Calculated properties

Within r2SCAN+rVV10, the reaction Si-H* + SnCl4 → Si-SnCl3* + HCl on Si(100)-(2×1):H with one H per dimer atom (1.18 nm² supercell) is found to have a Sn-Si distance of the bond formed in the reaction, in the product geometry of 2.58 angstrom.